Computed values

crystal  space group  case  functional  remark  surface energy [J m-2]
Al2TeS2  I41md  (114) surface  r2SCAN  may be polar  0.70
(11-22) AgCu2Sn surface  No. 194  -  r2SCAN  -  1.01